First-principles data

binary-encounter-Bethe (BEB) theory on G0W0 levels//ωB97X-D3(BJ) run on gaseous GeF(OH), name: fluoro(hydroxo)germanium (remark: not checked against measurements) finished: ionization rate constant Kiz for Maxwellian electrons at Te = 2 eV = 8.1e-17 m³/s, ionization rate constant Kiz for Maxwellian electrons at Te = 3 eV = 8.3e-16 m³/s, ionization rate constant Kiz for Maxwellian electrons at Te = 5 eV = 6.4e-15 m³/s, ionization rate constant Kiz for Maxwellian electrons at Te = 10 eV = 3.7e-14 m³/s
binary-encounter-Bethe (BEB) theory on G0W0 levels//ωB97X-D3(BJ) run on gaseous HfCl(NH3), name: amminechlorohafnium (remark: not checked against measurements) finished: ionization rate constant Kiz for Maxwellian electrons at Te = 2 eV = 4e-15 m³/s, ionization rate constant Kiz for Maxwellian electrons at Te = 3 eV = 1.5e-14 m³/s, ionization rate constant Kiz for Maxwellian electrons at Te = 5 eV = 5.2e-14 m³/s, ionization rate constant Kiz for Maxwellian electrons at Te = 10 eV = 1.6e-13 m³/s
binary-encounter-Bethe (BEB) theory on Hartree-Fock orbitals with an ωB97M-V threshold run on gaseous TeMe(OSiMe3), name: methyl(trimethylsiloxo)tellurium (remark: not checked against measurements) finished: ionization rate constant Kiz for Maxwellian electrons at Te = 2 eV = 9.2e-16 m³/s, ionization rate constant Kiz for Maxwellian electrons at Te = 3 eV = 5.7e-15 m³/s, ionization rate constant Kiz for Maxwellian electrons at Te = 5 eV = 3.2e-14 m³/s, ionization rate constant Kiz for Maxwellian electrons at Te = 10 eV = 1.5e-13 m³/s
binary-encounter-Bethe (BEB) theory on G0W0 levels//ωB97X-D3(BJ) run on gaseous MnCp(CO)(CNMe), name: carbonyl(cyclopentadienyl)(methyl isocyanide)manganese (remark: not checked against measurements; a ground state's spin is unsure) finished: ionization rate constant Kiz for Maxwellian electrons at Te = 2 eV = 1.8e-15 m³/s, ionization rate constant Kiz for Maxwellian electrons at Te = 3 eV = 9.3e-15 m³/s, ionization rate constant Kiz for Maxwellian electrons at Te = 5 eV = 4.5e-14 m³/s, ionization rate constant Kiz for Maxwellian electrons at Te = 10 eV = 2e-13 m³/s
binary-encounter-Bethe (BEB) theory on G0W0 levels//ωB97X-D3(BJ) run on gaseous AlF3, name: aluminium trifluoride (remark: not checked against measurements) finished: ionization rate constant Kiz for Maxwellian electrons at Te = 2 eV = 1.1e-17 m³/s, ionization rate constant Kiz for Maxwellian electrons at Te = 3 eV = 2.2e-16 m³/s, ionization rate constant Kiz for Maxwellian electrons at Te = 5 eV = 2.8e-15 m³/s, ionization rate constant Kiz for Maxwellian electrons at Te = 10 eV = 2.3e-14 m³/s
binary-encounter-Bethe (BEB) theory on G0W0 levels//ωB97X-D3(BJ) run on gaseous SbMe2(NEt2), name: (diethylamido)dimethylantimony (remark: not checked against measurements) finished: ionization rate constant Kiz for Maxwellian electrons at Te = 2 eV = 1e-15 m³/s, ionization rate constant Kiz for Maxwellian electrons at Te = 3 eV = 6.9e-15 m³/s, ionization rate constant Kiz for Maxwellian electrons at Te = 5 eV = 4e-14 m³/s, ionization rate constant Kiz for Maxwellian electrons at Te = 10 eV = 1.9e-13 m³/s
binary-encounter-Bethe (BEB) theory on G0W0 levels//ωB97X-D3(BJ) run on gaseous Al(OiPr)3, name: triisopropoxoaluminium (remark: not checked against measurements) finished: ionization rate constant Kiz for Maxwellian electrons at Te = 2 eV = 5.5e-16 m³/s, ionization rate constant Kiz for Maxwellian electrons at Te = 3 eV = 5.3e-15 m³/s, ionization rate constant Kiz for Maxwellian electrons at Te = 5 eV = 3.9e-14 m³/s, ionization rate constant Kiz for Maxwellian electrons at Te = 10 eV = 2.2e-13 m³/s
binary-encounter-Bethe (BEB) theory on G0W0 levels//ωB97X-D3(BJ) run on gaseous GeMe3(acac), name: (acetylacetonato)trimethylgermane (remark: not checked against measurements) finished: ionization rate constant Kiz for Maxwellian electrons at Te = 2 eV = 7.2e-16 m³/s, ionization rate constant Kiz for Maxwellian electrons at Te = 3 eV = 5.7e-15 m³/s, ionization rate constant Kiz for Maxwellian electrons at Te = 5 eV = 3.8e-14 m³/s, ionization rate constant Kiz for Maxwellian electrons at Te = 10 eV = 2e-13 m³/s
binary-encounter-Bethe (BEB) theory on G0W0 levels//ωB97X-D3(BJ) run on gaseous Pt(CO)2(OH2), name: aquadicarbonylplatinum (remark: not checked against measurements) finished: ionization rate constant Kiz for Maxwellian electrons at Te = 2 eV = 7.5e-16 m³/s, ionization rate constant Kiz for Maxwellian electrons at Te = 3 eV = 4.8e-15 m³/s, ionization rate constant Kiz for Maxwellian electrons at Te = 5 eV = 2.6e-14 m³/s, ionization rate constant Kiz for Maxwellian electrons at Te = 10 eV = 1.2e-13 m³/s
binary-encounter-Bethe (BEB) theory on G0W0 levels//ωB97X-D3(BJ) run on gaseous GaCp3, name: tris(cyclopentadienyl)gallium (remark: not checked against measurements) finished: ionization rate constant Kiz for Maxwellian electrons at Te = 2 eV = 2e-15 m³/s, ionization rate constant Kiz for Maxwellian electrons at Te = 3 eV = 1.2e-14 m³/s, ionization rate constant Kiz for Maxwellian electrons at Te = 5 eV = 6.7e-14 m³/s, ionization rate constant Kiz for Maxwellian electrons at Te = 10 eV = 3.1e-13 m³/s
binary-encounter-Bethe (BEB) theory on G0W0 levels//ωB97X-D3(BJ) run on gaseous SbClBr2, name: dibromochloroantimony (remark: not checked against measurements) finished: ionization rate constant Kiz for Maxwellian electrons at Te = 2 eV = 5.1e-16 m³/s, ionization rate constant Kiz for Maxwellian electrons at Te = 3 eV = 4.3e-15 m³/s, ionization rate constant Kiz for Maxwellian electrons at Te = 5 eV = 2.8e-14 m³/s, ionization rate constant Kiz for Maxwellian electrons at Te = 10 eV = 1.3e-13 m³/s
binary-encounter-Bethe (BEB) theory on G0W0 levels//ωB97X-D3(BJ) run on gaseous GaCl2(hmds), name: (bis(trimethylsilyl)amido)dichlorogallium (remark: not checked against measurements) finished: ionization rate constant Kiz for Maxwellian electrons at Te = 2 eV = 7.1e-16 m³/s, ionization rate constant Kiz for Maxwellian electrons at Te = 3 eV = 6.6e-15 m³/s, ionization rate constant Kiz for Maxwellian electrons at Te = 5 eV = 4.7e-14 m³/s, ionization rate constant Kiz for Maxwellian electrons at Te = 10 eV = 2.6e-13 m³/s
binary-encounter-Bethe (BEB) theory on G0W0 levels//ωB97X-D3(BJ) run on gaseous AlMe3(OMe2), name: (dimethyl ether)trimethylaluminium (remark: not checked against measurements) finished: ionization rate constant Kiz for Maxwellian electrons at Te = 2 eV = 5.8e-16 m³/s, ionization rate constant Kiz for Maxwellian electrons at Te = 3 eV = 4.6e-15 m³/s, ionization rate constant Kiz for Maxwellian electrons at Te = 5 eV = 2.9e-14 m³/s, ionization rate constant Kiz for Maxwellian electrons at Te = 10 eV = 1.5e-13 m³/s
binary-encounter-Bethe (BEB) theory on Hartree-Fock orbitals with an ωB97M-V threshold run on gaseous Mn(NH2)(CO)3, name: amidotricarbonylmanganese (remark: not checked against measurements) finished: ionization rate constant Kiz for Maxwellian electrons at Te = 2 eV = 3e-16 m³/s, ionization rate constant Kiz for Maxwellian electrons at Te = 3 eV = 2.1e-15 m³/s, ionization rate constant Kiz for Maxwellian electrons at Te = 5 eV = 1.3e-14 m³/s, ionization rate constant Kiz for Maxwellian electrons at Te = 10 eV = 7.3e-14 m³/s
binary-encounter-Bethe (BEB) theory on G0W0 levels//ωB97X-D3(BJ) run on gaseous SnH3(hmds), name: (bis(trimethylsilyl)amido)trihydridotin (remark: not checked against measurements) finished: ionization rate constant Kiz for Maxwellian electrons at Te = 2 eV = 8e-16 m³/s, ionization rate constant Kiz for Maxwellian electrons at Te = 3 eV = 6.9e-15 m³/s, ionization rate constant Kiz for Maxwellian electrons at Te = 5 eV = 4.7e-14 m³/s, ionization rate constant Kiz for Maxwellian electrons at Te = 10 eV = 2.4e-13 m³/s
binary-encounter-Bethe (BEB) theory on G0W0 levels//ωB97X-D3(BJ) run on gaseous SiMe3(OMe), name: methoxytrimethylsilane (remark: not checked against measurements) finished: ionization rate constant Kiz for Maxwellian electrons at Te = 2 eV = 2.8e-16 m³/s, ionization rate constant Kiz for Maxwellian electrons at Te = 3 eV = 2.7e-15 m³/s, ionization rate constant Kiz for Maxwellian electrons at Te = 5 eV = 2e-14 m³/s, ionization rate constant Kiz for Maxwellian electrons at Te = 10 eV = 1.2e-13 m³/s